DFT results

[rev-vdW-DF2] AgPt2Zn [I-4m2]: volume = 15.5 Å³/atom
[HSE06+D3] Li2HfCl6 (lithium hexachlorohafnate) [R-3], -3% uniaxial deformation along [11-20]: volume = 22.6 Å³/atom
[HSE06] Cd8S6SeTe [R3m], -2% uniaxial strain along [0001]: volume = 26.8 Å³/atom
[PBEsol] TiYB4 [Pmma], superlattice with a 2 + 2 repeat: volume = 10.1 Å³/atom
[r²SCAN+SOC] Ta6C5 [C2/m]: volume = 11.9 Å³/atom
[MACE-MPA-0 (machine-learned potential)] Ag3MnS4 [I-42m]: volume = 22.5 Å³/atom
[r²SCAN] W2YSi2C [P4/mmm]: volume = 15.6 Å³/atom
[PET-OMat-S+D3(BJ) (machine-learned potential)] YInSc5N7 [R3m]: volume = 11.9 Å³/atom